Calculations on LiCe2In3 (P63/mmc) with r2SCAN yield a magnetization M of 0.00 μ_B/atom.